HSE06 on r2SCAN+rVV10 geometries predicts that AlN in the flat-layer P6_3/mmc-type hexagonal structure (planarity imposed), with Ca on 16.7% and Ge on 16.7% of cation sites (zero external stress, random alloy modelled by one Al32Ca8Ge8N48 SQS) (remark: not checked against measurements) has a VBM position with the wurtzite VBM as zero, anion-aligned of 0.40 eV and a LUMO level relative to the wurtzite phase's LUMO, aligned at the anions of 0.04 eV.